Computed values

B-for-Si substitution at the (101) twin interface in TiSi2 with the C54 structure, substituting for Si on the boundary plane, one solute atom per 0.80 nm², with a the shortest axis and c the longest
functional: r²SCAN
remark: not checked against measurements
segregation energy relative to a substitutional site in bulk TiSi2 (negative = favorable segregation): -0.76 eV